Calculated properties

formula  space group  system  functional  remark  result
4H-SiC  P63mc  Cl on C's site next to vanadium (V, which isn't a vacancy) on Si's site, on the hexagonal site of C and the hexagonal site of Si, net spin 2 μB at charge 0 and 3 μB at charge -1, in a metastable form at charge 0  HISS  the spin is unsure; depends on the cell's size; such barriers missed their lab check, and real ones can be far lower  Marcus barrier for electron capture in charge state 0 0.00 eV
monoclinic Ga2O3  -  S-on-O substitution next to a missing Ga atom (S_O–V_Ga), with the Ga site 4-coordinated by O (⟨d⟩ = 1.84 Å) and the O site 3-coordinated by Ga (⟨d⟩ = 1.91 Å), net spin moment 0 μ_B at q = -1, 1 μ_B at q = -2, q = -1 metastable  HSE06  the same atoms are lower as another defect; a lower electronic state was found; one charge is never the lowest (negative U); one vibration describes it poorly; from an extrapolated curve; such barriers missed their lab check, and real ones can be far lower  Marcus barrier for electron capture in charge state -1 0.12 eV
diamond cubic Si  Fd-3m  Al on Si's site next to Zn on Si's site, net spin 1 μB at charge 0 and 0 μB at charge -1  HISS  from an extrapolated curve; such barriers missed their lab check, and real ones can be far lower  Marcus barrier for electron capture in charge state 0 1.75 eV; classical barrier to hole trapping by the defect in charge state -1, from configuration-coordinate curves 0.08 eV; nonradiative hole capture barrier in the Marcus approximation, charge state -1 before capture 0.04 eV